{"compound": "wurtzite AlN with Zn on 16.7% of the cation sites and Si on 16.7% of the cation sites", "system": "(0001) film at -3% biaxial strain, one quasi-random Al32Zn8Si8N48 cell, uniform polarization reversal through the layered hexagonal structure", "method": "DFT-PBEsol", "remark": "the same calculation in r2SCAN+rVV10 missed its lab check; real films switch at far lower fields", "homogeneous-switching coercive field from the path's steepest slope, forward [MV/cm]": 57.1, "backward intrinsic coercive field (maximum-slope estimate from the switching path) [MV/cm]": 59.0}
{"compound": "O6 Pb2 Ti1 Zr1", "space_group": "R3m", "system": "substitutional Be on the Zr site (Be_Zr)", "method": "DD-RSH-CAM", "remark": "a further charge may be stable", "most positive stable charge state [e]": 0.00, "lowest charge state that is stable [e]": -2}
{"compound": "amorphous Ga-Zn-O with Ga:Zn = 1:1", "system": "O atom (neighbours Ga at 1.80 Å (which has 4 O), Zn at 1.95 Å (4 O), Zn at 1.98 Å (4 O); 3.4 Å from the defect) at an O vacancy (charge 0; the missing O was bonded to 2 Ga and 1 Zn; nearest metals Ga at 1.5 Å, Ga at 1.7 Å, Zn at 2.5 Å, Ga at 3.5 Å and Ga at 3.8 Å), 1 eV line broadening, absolute energy scale set by the measured peak of ZnO", "method": "LAK with a full core hole on r²SCAN geometries", "remark": "not checked against measurements; a learned potential made the glass", "X-ray absorption cross-section σ at O K-edge peak 1 of 4 [Mb]": 0.97, "σ_abs at O K-edge peak 2 of 4 [Mb]": 0.75, "O K-edge absorption cross section at the 3rd of 4 peaks [Mb]": 0.46, "O K-edge XAS peak cross-section (peak 4 of 4) [Mb]": 0.42}
{"compound": "Cu", "space_group": "Fm-3m", "system": "decohesion at a (100) layer of ruthenium atoms substituting for copper, Γ_Ru = 3.92 nm⁻² (1 per 4 primitive 2D cells), cell charge q = 0, cleaved between atomic planes spaced by 1.79 Å", "method": "r²SCAN+rVV10 on r²SCAN geometries", "remark": "the same calculation in r2SCAN missed its lab check", "segregation energy per Ru atom from the bulk to the relaxed fracture surface (negative for an embrittler) [eV]": 0.51, "relative change in relaxed W_sep vs. the pure crystal [%]": 7.9}
{"compound": "gas-phase oxidative addition of CH3OH to the iridium complex Ir(hfac)(CO)2, yielding IrH(CH3O)(hfac)(CO)2", "system": "hfac: hexafluoroacetylacetonate", "method": "ωB97M-V//ωB97X-D3(BJ)", "remark": "this method missed its lab check on activation energies", "activation enthalpy at 298 K relative to the separated reactants on the singlet surface [kJ/mol]": 154.0}
{"compound": "O_i in amorphous In2O3", "system": "site-averaged", "method": "HSE06 (relaxed in HSE06)", "remark": "a learned potential made the glass; not checked against measurements; it may sooner change its charge at most sites; a lower hop is often missed", "lowest single-hop barrier (charge 0, the O-O bond passes to another pair of O) [eV]": 1.36}
{"compound": "a-As2Se3", "system": "one He atom, bottleneck of one cell, d(center–nearest atom) = 2.15 Å in the unperturbed host, guest–host d_min = 2.62 Å for He···Se", "method": "rev-vdW-DF2 on r²SCAN+rVV10 geometries", "remark": "not checked against measurements; a learned potential made the glass; the top is approximate, as no saddle converged", "permeation energy barrier ΔE_perm (top of the easiest pathway through the glass, with the free gas as zero) [eV]": 0.48, "overall diffusion barrier along the optimal minimum-energy path (MEP) through the glass, referenced to the lowest-energy site [eV]": 0.43}
{"compound": "O-deficient, In-doped monoclinic ZrO2 (P21/c), 6.25% of cation sites holding In and 1.56% of O sites empty for charge neutrality", "system": "Zr30In2O63 SQS supercell, one configuration, matched to the polar phase's (111) plane at +2% biaxial strain, own lowest-energy orientation", "method": "DFT-PBEsol", "remark": "not checked against measurements", "relative energy (polar Pca2_1 film = 0) [meV per formula unit]": -15.3}
{"compound": "V_Si near the Si2N2O/Si(001) interface", "system": "0.9 Å into the Si from interface 1, at a site bonded to 2 N + 2 Si", "method": "DFT-HSE06", "remark": "one site in one model; one charge is only metastable; a nearby site is lower; a lower state of another sort isn't counted; includes a wider rearrangement of the stack; its rebonding leaves an atom further out short of a bond; not converged with the cell's size; this method missed its lab check", "-2/-3 trap level above the silicon valence band edge [eV]": 1.73, "E_c − E(-2/-3), Si [eV]": -0.60, "Fermi level above the amorphous Si2N2O VBM at which charge states -2 and -3 have equal formation energy [eV]": 3.23, "energy from the -2/-3 transition level up to the amorphous Si2N2O CBM [eV]": 1.78}
{"compound": "bare InP(110) surface", "system": "surface In atom (bonded to 2 P, and to O of the adsorbate; 0.6 Å below the adsorbate-free surface's top heavy atom) beside reacted RuO4 (split into O3Ru (on In and P) and O (on In and P)), adsorbate coverage of 0.68 per nm²", "method": "r²SCAN ΔSCF on r²SCAN+rVV10 geometries", "remark": "its lab check passed, but had no case like this; its calibration, in a metal, may not carry over; other products may be lower", "binding energy E_b of the indium 3d5/2 level with respect to the vacuum level of the surface without adsorbates (calibrated to one measured line) [eV]": 450.05}
{"compound": "3C-SiC", "system": "P–B complex (P_Si–B_Si), 3C polytype, charge 0, Cs symmetry, local vibrational mode: the 2nd highest of 4, mostly of atoms other than the defect's P and B, in a phonon gap", "method": "DFT-r2SCAN", "kinetic energy fraction of the mode localized on the larger contributor of the 2 C neighbors at 1.75 Å from the defect B": 0.25, "fraction of the mode's kinetic energy on a C atom 1.75 Å from the defect's B atom (smaller fraction of 2 such atoms)": 0.18, "mode KE fraction on one C (1.77 Å from defect B)": 0.10, "kinetic energy fraction of the mode localized on the larger contributor of the 2 C neighbors at 1.83 Å from the defect P": 0.04, "mode KE fraction on one C (1.82 Å from defect P)": 0.04, "fraction of the mode's kinetic energy on a C atom 1.83 Å from the defect's P atom (smaller fraction of 2 such atoms)": 0.03}
{"compound": "substitutional La on the Mo site in amorphous Mo2C", "system": "site-averaged", "method": "DFT-r2SCAN", "remark": "a learned potential made the glass", "Bader partial charge of lanthanum [e]": 0.89, "QTAIM atomic volume of La [Å3]": 17.8, "on-site magnetic moment of La [Bohr magnetons]": 0, "nearest-neighbour distance from La [Å]": 2.49}